Computed values

Crystal, Space group, Theory, Remark, Energy relative to the I-42d order [meV/atom]
lithium aluminate (LiAlO₂), "Aem2, No. 39", MACE-MPA-0 (machine-learned potential), -, 89.06
ZnSnAs2, Pmm2, r2SCAN0, doubtful: it includes the strain energy of another functional's geometry, 0.227